First-principles data

1. melt-quenched amorphous Cu50Nb12.5Ni12.5Ti12.5Zr12.5: r2SCAN (remark: a learned potential made the glass) ρKG(300 K) 168 uOhm cm
2. amorphous La44Ca30Ti26: r2SCAN (remark: a learned potential made the glass; the alloy has partly unmixed) ρKG(300 K) 194 uOhm cm
3. melt-quenched amorphous Zr80B20: r2SCAN (remark: a learned potential made the glass) ρKG(300 K) 169 uOhm cm
4. glassy Cu56B22P22: r2SCAN (remark: a learned potential made the glass) ρKG(300 K) 286 uOhm cm
5. amorphous W63B37: r2SCAN (remark: a learned potential made the glass) ρKG(300 K) 168 uOhm cm
6. melt-quenched amorphous W50Mo31Si19: r2SCAN (remark: a learned potential made the glass) ρKG(300 K) 154 uOhm cm
7. melt-quenched amorphous Ni50B38Ta12: r2SCAN (remark: a learned potential made the glass) ρKG(300 K) 182 uOhm cm
8. amorphous Ta50Al50: r2SCAN (remark: a learned potential made the glass; some cells are partly ordered) ρKG(300 K) 207 uOhm cm